DFT results

We ran PBEsol ΔSCF on r²SCAN+rVV10 geometries on a surface Zr atom (bonded to 5 O, and to I of the adsorbate; 0.8 Å below the adsorbate-free surface's top heavy atom) beside reacted TiI4 (split into I3Ti (on O and Zr) and I (on Zr)) on bare monoclinic ZrO2(-111) (coverage 0.75 per nm²) (remark: its lab check passed, but had no case like this; its calibration, in a metal, may not carry over; other products may be lower; less sure for a transition metal in a compound) and found that its binding energy E$_b$ of the zirconium 3d5/2 level with respect to the vacuum level of the surface without adsorbates (calibrated to one measured line) is 186.26 eV.